Calculated properties

| formula | case | method | remark | average of abs(C_Q) for hydrogen-2 over the 10 sites where it is bound to 2 In [MHz] | ²H quadrupole coupling constant magnitude C_Q averaged over the 13 sites where the ²H bonds to 1 In and 1 Zn [MHz] |
|---|---|---|---|---|---|
| amorphous-phase InGaZnO₄ | H on metal at interstitial H (charge -1) | LAK on r2SCAN geometries | such values missed their lab check, which had only other elements; a learned potential made the glass; some sites aren't minima in HSE06; some sites include a lasting rearrangement of the glass; most sites probably have a lower form | 0.060 | 0.067 |